Computed values

| crystal | space group | case | method | Bader charge of the Ni atom (defect charge 0) [e] |
|---|---|---|---|---|
| rhombohedral diantimony tritelluride | R-3m | Ni interstitial defect (Ni_i) | r²SCAN+rVV10 | -0.05 |